## lithium beryllium tin selenide (Li2BeSnSe4) (I-4), P = 1.5 GPa
DFT-PBEsol results
remark: doubtful
mean electron effective mass: 0.29 electron masses

## CH3Cl3Sn (Pnma), +3.6% shear strain between [001] and [010]
GLLB-SC results
mean electron effective mass: 0.88 electron masses

## CH3BCl5NSi (P21/m)
r2SCAN+rVV10 results
remark: doubtful
mean electron effective mass: 2.74 electron masses

## Al2Mg3S5Se (R3)
DFT-PBEsol results
mean electron effective mass: 0.29 electron masses

## Li2SiSO6 (R3)
MS2 results
mean electron effective mass: 0.87 electron masses

## SbSe2 (C2/m), under biaxial strain of -1% in the (001) plane
r2SCAN+D3(BJ) results
mean electron effective mass: 0.29 electron masses

## ruthenium oxide (RuO4) (C2/c), P = 2 GPa
rev-vdW-DF2 results
mean electron effective mass: 2.58 electron masses

## RhAgGeS4 (Imma)
WC results
remark: doubtful
mean electron effective mass: 0.32 electron masses